When Cr5Rh [Cmmm, #65] is calculated with DFT-r2SCAN, the volume is 13.4 A^3/atom.